one N atom replacing one O atom in a-InGaZnO4 at a reduced density of 5.24 g/cm³, at an O site originally bonded to Zn at 2.00 Å, In at 2.04 Å, In at 2.05 Å by HISS (remark: a learned potential made the glass; not checked against measurements, and a related check on crystals missed; one site in one model) => (+1/−1) CTL below the CBM 0.94 eV, (+1/−1) CTL above the VBM 2.34 eV